Simulation summary

Formula  System  Method  Remark  Result
cyclo[C(CHCH)CH(O)CHCHCHCH]* + O* → cyclo[C(CHC)CH(O)CHCHCHCH]* + OH* on Ru(10-11)  -  optB88-vdW//rev-vdW-DF2  the same calculation in rev-vdW-DF2 missed its lab check  reaction barrier referenced to the separately adsorbed reactants 1.28 eV
reaction MoO2(C2H5)Cl* + H* → MoO2Cl* + C2H6* on the Mo(110) surface  -  optB88-vdW//rev-vdW-DF2  the same calculation in rev-vdW-DF2 missed its lab check; further bonds break past the saddle  reaction barrier referenced to the separately adsorbed reactants 1.13 eV
fluorine-assisted abstraction CH3CH2OH* + F* → CH3CH2O* + HF* on Ir(111) precovered with 11.6 F per nm²  1.03 nm² cell  r2SCAN+rVV10//rev-vdW-DF2  the same calculation in rev-vdW-DF2 missed its lab check on clean surfaces' barriers; only an estimate, as no saddle converged  reaction barrier referenced to the separately adsorbed reactants 0.34 eV; transition-state destabilisation relative to the clean surface, both energies referenced to the gas (positive = less stable) -1.33 eV
Langmuir–Hinshelwood step acac(ad) + O(ad) → CH3C(O)CHC(CH2)O(ad) + OH(ad) on Rh(111)  acac: acetylacetonate  r2SCAN+rVV10//rev-vdW-DF2  the same calculation in rev-vdW-DF2 missed its lab check; the slab's lower magnetic state isn't used  reaction barrier referenced to the separately adsorbed reactants 1.10 eV